Compound  Symmetry  System  Functional  Remark  Substitution energy [eV]
Na2PbCdCl6  R3  Ag substituting for Na (site 1 of 2), 1 in 8  HSE06  -  2.69
Rb2Pt3Se4  Fmmm  K substituting for Rb, 1 in 8  AM05  doubtful: it includes the strain energy of another functional's geometry  0.17
1T-PtSe2  -  sodium substituting for platinum (Na_Pt), 1 out of 18  LDA  doubtful: it includes the strain energy of another functional's geometry  -0.10
cinnabar-type HgO  -  germanium substituting for mercury (Ge_Hg), 1 out of 12  HSE06  doubtful: it includes the strain energy of another functional's geometry  -1.91
NbAu2  P6/mmm  Pd substituting for Au, 1 in 18  r²SCAN  -  -0.61
KBr3  R-3m  Cl substituting for Br (2-fold site), 1 in 24  HSE06  -  0.29
Na3ScF6  P2_1/c  hydrogen substituting for fluorine (H_F) (site 1 of 3), 1 out of 24  PBEsol  -  5.03
ScZrP2  P4/mmm  B substituting for P (next to 2 Sc and 4 Zr), 1 in 16  PET-OMAD-S (machine-learned potential)  -  2.12
LaSc2Ga2  I4/mmm  Nb substituting for Sc, 1 in 10  HSE06  -  0.93
V4SiSb2  C2/c  gallium substituting for silicon (Ga_Si), 1 out of 4  PET-MAD-S 1.6 (machine-learned potential)  -  1.17
HfNi2Si2  I4/mmm  ruthenium substituting for hafnium (Ru_Hf), 1 out of 5  optPBE-vdW  -  2.81
kesterite-type Cu2ZnGeS4  -  gallium substituting for zinc (Ga_Zn), 1 out of 4  PET-OMAD-S (machine-learned potential)  -  0.58
AlB2-type MnB2  -  cadmium substituting for manganese (Cd_Mn), 1 out of 8  rVV10  doubtful: it includes the strain energy of another functional's geometry  5.51
Pd14ZnAs  Amm2  silver substituting for palladium (Ag_Pd) (site 1 of 7), 1 out of 28  optB86b-vdW  doubtful: it includes the strain energy of another functional's geometry  -0.16
HfZr2Ti5N4  Pmm2  C substituting for N (next to 1 Hf and 5 Ti), 1 in 12  PBEsol  -  2.07
rhombohedral Al4C3  R-3m  Br substituting for C (5-fold site), 1 in 27  OFR2  doubtful: it includes the strain energy of another functional's geometry  5.19